First-principles data

r²SCAN predicts that a neutral Zn vacancy (site 1 of 3) in MgCd2Zn3S6 in Cm (36-atom supercell) has an avg. 1NN radial relaxation around the defect (+ outward, − inward) of 0.065 Å and a maximum change in position of a host atom of 0.186 Å.
r²SCAN gives a neutral In vacancy (next to 8 In and 4 Sc) in Sc2In3 in P4/m (30-atom cell) an avg. 1NN radial relaxation around the defect (+ outward, − inward) of -0.046 Å and a maximum change in position of a host atom of 0.066 Å.
r²SCAN predicts that a neutral Al vacancy (site 3 of 3) in Sr2Zn3InAl4 in P-4m2 (30-atom supercell) has an avg. 1NN radial relaxation around the defect (+ outward, − inward) of -0.054 Å and a maximum change in position of a host atom of 0.375 Å.
r²SCAN predicts that neutral La on the Ga site in La2Ir3Ga in R-3m (24-atom supercell) has an avg. 1NN radial relaxation around the defect (+ outward, − inward) of 0.113 Å and a maximum change in position of a host atom of 0.119 Å.
r²SCAN predicts that a neutral Al vacancy (next to 4 P) in In2Al2P3As in Cm (32-atom cell) has an avg. 1NN radial relaxation around the defect (+ outward, − inward) of -0.014 Å and a maximum change in position of a host atom of 0.306 Å.
r²SCAN gives a neutral Zr vacancy in Zr2TiGe2 in P4/mbm (30-atom supercell) an avg. 1NN radial relaxation around the defect (+ outward, − inward) of -0.058 Å and a maximum change in position of a host atom of 0.135 Å.
r2SCAN+D3(BJ) predicts that a neutral S vacancy (1-fold site) in AlPS4 in C2/m (48-atom cell) (remark: doubtful: a label or description may not fit the structure that was computed) has an avg. 1NN radial relaxation around the defect (+ outward, − inward) of -0.210 Å.
r²SCAN gives a neutral W vacancy (site 2 of 2) in Ta2W3C5 in P-6m2 (40-atom supercell) an avg. 1NN radial relaxation around the defect (+ outward, − inward) of 0.109 Å and a maximum change in position of a host atom of 0.117 Å.
r²SCAN predicts that a neutral Ta vacancy (next to 6 Ir, 5 Si, 2 Ta and 2 Zr) in ZrTa3Ir4Si4 in Pm (24-atom cell) has an avg. 1NN radial relaxation around the defect (+ outward, − inward) of -0.021 Å and a maximum change in position of a host atom of 0.169 Å.
PBEsol gives a neutral Bi vacancy in TmBi2O4Cl in P4/mmm (32-atom supercell) an avg. 1NN radial relaxation around the defect (+ outward, − inward) of 0.290 Å and a maximum change in position of a host atom of 0.301 Å.
r²SCAN predicts that a neutral O vacancy in CaY2AlO in P4/mmm (30-atom supercell) has an avg. 1NN radial relaxation around the defect (+ outward, − inward) of 0.032 Å and a maximum change in position of a host atom of 0.051 Å.
r²SCAN predicts that neutral In on the Ga site (site 1 of 3) in InGaAsSb in Cm (36-atom supercell) has an avg. 1NN radial relaxation around the defect (+ outward, − inward) of 0.136 Å and a maximum change in position of a host atom of 0.152 Å.
r²SCAN predicts that a neutral P vacancy (site 1 of 6) in Ga3Al5P6As2 in Pm (32-atom supercell) has an avg. 1NN radial relaxation around the defect (+ outward, − inward) of -0.182 Å and a maximum change in position of a host atom of 0.274 Å.
r²SCAN gives neutral Ta on the Nb site (next to 3 Nb and 5 Ta) in Ta3Nb8 in C2/m (33-atom supercell) an avg. 1NN radial relaxation around the defect (+ outward, − inward) of 0.009 Å and a maximum change in position of a host atom of 0.020 Å.
r²SCAN gives neutral Ta on the Sn site in TaSn2 in P3_112 (27-atom supercell) an avg. 1NN radial relaxation around the defect (+ outward, − inward) of -0.068 Å and a maximum change in position of a host atom of 0.173 Å.
r²SCAN gives a neutral Si vacancy (site 5 of 5) in GeSi5 in P2 (48-atom supercell) an avg. 1NN radial relaxation around the defect (+ outward, − inward) of -0.255 Å and a maximum change in position of a host atom of 0.383 Å.
r²SCAN predicts that neutral Zn on the Au site in Ca2Au3Zn6 in P31m (33-atom supercell) has an avg. 1NN radial relaxation around the defect (+ outward, − inward) of -0.057 Å and a maximum change in position of a host atom of 0.109 Å.
r²SCAN gives neutral In on the Mg site in MgRh4In3 in I4/mmm (32-atom supercell) an avg. 1NN radial relaxation around the defect (+ outward, − inward) of 0.000 Å and a maximum change in position of a host atom of 0.050 Å.
PBEsol predicts that a neutral Ba vacancy in BaPdBiSb in P21/m (32-atom cell) has an avg. 1NN radial relaxation around the defect (+ outward, − inward) of -0.018 Å and a maximum change in position of a host atom of 0.107 Å.
r²SCAN gives a neutral Al vacancy in La2AlSi2 in P4/mbm (30-atom supercell) an avg. 1NN radial relaxation around the defect (+ outward, − inward) of 0.097 Å and a maximum change in position of a host atom of 0.110 Å.
r²SCAN predicts that a neutral As vacancy in Sc4BiAsSe2 in P2/m (32-atom supercell) has an avg. 1NN radial relaxation around the defect (+ outward, − inward) of 0.177 Å and a maximum change in position of a host atom of 0.215 Å.
r²SCAN predicts that a neutral Cu-on-Te antisite (next to 1 Cu, 1 Hg and 2 In) in CuHgInTe3 in Cm (36-atom cell) has an avg. 1NN radial relaxation around the defect (+ outward, − inward) of -0.235 Å and a maximum change in position of a host atom of 0.434 Å.
r²SCAN predicts that a neutral Tl vacancy in NaTlCdTe2 in C2/m (30-atom supercell) has an avg. 1NN radial relaxation around the defect (+ outward, − inward) of -0.071 Å and a maximum change in position of a host atom of 0.257 Å.
PBEsol predicts that neutral Cu on the Ir site in IrCo3Ag3Cu in P-4m2 (32-atom supercell) has an avg. 1NN radial relaxation around the defect (+ outward, − inward) of -0.001 Å and a maximum change in position of a host atom of 0.097 Å.
r²SCAN gives a neutral Pt vacancy (next to 10 Pt and 2 W) in WPt5 in R32 (24-atom supercell) an avg. 1NN radial relaxation around the defect (+ outward, − inward) of -0.054 Å and a maximum change in position of a host atom of 0.107 Å.
r²SCAN predicts that a neutral Nb vacancy (site 1 of 4) in Nb15Ru in Pm-3m (32-atom supercell) has an avg. 1NN radial relaxation around the defect (+ outward, − inward) of -0.124 Å and a maximum change in position of a host atom of 0.124 Å.
r²SCAN predicts that a neutral In vacancy (site 3 of 3) in In5Al2Sb7 in P1 (42-atom supercell) has an avg. 1NN radial relaxation around the defect (+ outward, − inward) of -0.354 Å and a maximum change in position of a host atom of 0.419 Å.
r²SCAN gives a neutral Sn vacancy in Cd3SnSe4 in P4/mmm (32-atom supercell) an avg. 1NN radial relaxation around the defect (+ outward, − inward) of 0.053 Å and a maximum change in position of a host atom of 0.145 Å.
r²SCAN gives a neutral Rh-on-Nb antisite in NbRhPtPd in I-4m2 (32-atom cell) an avg. 1NN radial relaxation around the defect (+ outward, − inward) of -0.001 Å and a maximum change in position of a host atom of 0.015 Å.
r²SCAN gives a neutral F vacancy in Sr2ScO3F in P4/nmm (28-atom supercell) an avg. 1NN radial relaxation around the defect (+ outward, − inward) of 0.038 Å and a maximum change in position of a host atom of 0.041 Å.
r²SCAN gives a neutral Ca vacancy in Ca3CoIn3Sn2 in P-62m (27-atom cell) an avg. 1NN radial relaxation around the defect (+ outward, − inward) of -0.172 Å and a maximum change in position of a host atom of 0.501 Å.
r²SCAN gives a neutral Sr vacancy in SrMg8Zn4 in I4/mmm (52-atom supercell) an avg. 1NN radial relaxation around the defect (+ outward, − inward) of -0.015 Å and a maximum change in position of a host atom of 0.241 Å.